Calculated properties

AuRb2H5 (space group I4mm, no. 107) by r²SCAN → static relative permittivity 5.7
TiLi2K2Se4 (space group C222, no. 21) by r2SCAN+D3(BJ)-ATM → static relative permittivity 9.4
AlGaIn3P5 (space group Cm, no. 8), P = 4 GPa by GGA-PBEsol → static relative permittivity 12.4
ditantalum pentoxide (space group C2/m, no. 12), -1% (100) biaxial strain by GGA-PBEsol → static relative permittivity 17.9 [experiment: unstrained Ta2O5 (amorphous): static permittivity 25]